crystal; space group; system; functional; remark; result; measured
HgBe4STe4; R3m; -; SOGGA; -; theoretical band gap 0.26 eV; -
Sr2SiO4; I4/mmm; -; PBEsol; -; "reciprocal of the direction-averaged inverse hole effective mass 1.145 mₑ; G_Hill 84.59 GPa; aggregate Young's modulus Y (VRH) 211.1 GPa; stiffness matrix element C11 230.4 GPa; stiffness matrix element C12 93.64 GPa"; -
half-Heusler RuTaSb; -; -; PBEsol; without LO-TO splitting; highest-frequency Γ mode without LO–TO splitting 235 cm⁻¹; -
zinc monoselenide; R3m; (0001)-plane biaxial strain: -2%; HSE06; -; theoretical band gap 2.39 eV; unstrained ZnSe (cubic, F-43m): band gap = 2.67 eV (300 K)
PdNi5B6; Cm; -; r²SCAN; -; mean distance between the palladium site and the 4 closest atoms 2.143 Å; -
Ta2PdAuAl2; C2/m; -; HSE03; without LO-TO splitting; highest-frequency Γ mode without LO–TO splitting 481 cm⁻¹; -
GaIn2B6; R-3m; -; HSE06; -; formation energy 0.52 eV/atom; -
manganese aluminum; Pm-3m; -; LDA; -; "DOS within ~0.2 eV of EF 1.088 states/eV per atom; Fermi velocity averaged over the Fermi surface 2.745 10⁵ m/s; spin polarization near EF -82.47 %; highest spin magnetic moment among all atomic sites 1.732 Bohr magnetons"; MnAl (τ, P4/mmm): ordered moment = 1.94 μB (for Mn)
Pd5MgTe; P4/mmm; -; PBEsol; -; "stiffness matrix element C33 189.4 GPa; stiffness matrix element C44 77.66 GPa; Poisson's ratio νH in the Hill approximation 0.333; longitudinal sound speed in the polycrystalline material 4.729 km/s; transverse acoustic velocity vT in polycrystalline form 2.368 km/s; θD from elastic constants 310.1 K"; -
CuPdAu7; P312; -; r²SCAN; -; formation energy -0.04 eV/atom; -
HfSc2Al; P4/mmm; -; PBEsol; -; bulk resistivity at room temperature 39.5 μΩ cm; -
Zn6ZrMg2; P6/mmm; -; BEEF-vdW; -; theoretical band gap 0.00 eV; -